Calculated properties

Compound & Space group & Theory & Result \\
\hline
ZnSn(BO3)2 & R-3 & r2SCAN + SOC & valence-band spin splitting 0.00 meV; valence-band spin-splitting strength αv 0.00 eV Å; conduction band spin-splitting energy 0.00 meV; conduction-band spin-splitting constant α 0.00 eV Å \\
trigonal Mg₃Ta₆O₁₁ & P-3m1 & r2SCAN & in-plane (ab) hole effective mass 1.8 m0; c-axis hole mass mh,c 3.6 m0 \\
LaCdB5O10 & P21/c & r2SCAN shifted to the HSE06 gap & energy at which direct absorption first reaches 1 per micrometre 6.70 eV; calculated energy difference ΔE (absorption onset minus band gap) 0.22 eV; energy at which direct absorption first reaches 10 per micrometre 7.15 eV; 589 nm absorption coefficient due to k-conserving transitions 0.00 per μm; photovoltaic efficiency limit of a 0.5 μm film from direct optical transitions 0.0 % \\
tetragonal Tl₂PbI₂Br₂ & I4/mmm & r2SCAN+rVV10 shifted to the HSE06 gap & calculated energy difference ΔE (absorption onset minus band gap) 0.01 eV; energy at which direct absorption first reaches 10 per micrometre 3.40 eV; 589 nm absorption coefficient due to k-conserving transitions 0.00 per μm; photovoltaic efficiency limit of a 0.5 μm film from direct optical transitions 11.5 % \\